Computed values

Q: What does optB86b-vdW on r2SCAN geometries give for Bi migration by the vacancy mechanism in V2AlC [P63/mmc] (on Al's site, paired with a vacancy of Al) (remark: not checked against measurements; may not be converged with the cell's size)?
A: The vacancy–solute binding energy, positive for attraction is 0.62 eV.